According to TASK, an Al vacancy near the SiO2/polar-Al0.25Ga0.75N interfaces (depth 5.8 Å into Al0.25Ga0.75N from interface 1 (metal-face Al0.25Ga0.75N(0001)/SiO2 interface), bonded to 4 N) (remark: one site in one model; a metastable level in HSE06; a broken-symmetry spin state; the same calculation in HSE06 missed its lab check) has a transition level above valence band of Al0.25Ga0.75N (+1/0) of 0.28 eV.
According to HSE06, H_i near the Al2O3/Al0.25Ga0.75N(0001) interface (4.8 Å into amorphous Al2O3 from interface 1, Ga face (0001) of Al0.25Ga0.75N against Al2O3, bonded to 1 O at charge +1 and to 1 Al at charge -1) (remark: one site in one model; one charge is only metastable; the H stays a proton, with its electrons on the stack's own atoms; this method missed its lab check) has a transition level above valence band of Al0.25Ga0.75N (+1/0) of 4.66 eV, a transition level below conduction band of Al0.25Ga0.75N (+1/0) of -0.95 eV, a transition level above valence band of amorphous Al2O3 (+1/0) of 5.27 eV and a transition level below conduction band of amorphous Al2O3 (+1/0) of 0.17 eV.